Simulation summary

Within B3LYP, copper on the magnesium site (Cu_{Mg}) in Mg3ZnO4 (Pm-3m) (1 of 12 replaced) (remark: doubtful) is found to have a calculated widest DOS gap near the Fermi level EF of 3.005 eV.